With PBEsol, we obtain for a neutral Sn-on-In antisite in In3Sn (Pm-3m) (32-atom cell, In-rich) (remark: doubtful) an E_f of -0.2 eV.

With r²SCAN+SOC, we obtain for a neutral germanium vacancy defect (next to 2 Ge, 1 Ir and 5 Pt) in IrPt3Ge4 (Pm) (32-atom cell, from the pure elements) (remark: doubtful: it includes the strain energy of another functional's geometry) an E_f of 1.5 eV.